DFT results

A (110) slab of Al4 Mn1 Ru5 in No. 123 (film thickness 8.4 Å) was studied in r2SCAN, where its mean density of states in a window of roughly ±0.2 eV centred on E$_F$ equals 0.704 states/eV per atom, its spin polarisation near the Fermi level equals -2.45 % and its largest single-site spin moment (m$_{max}$) equals 3.554 μB.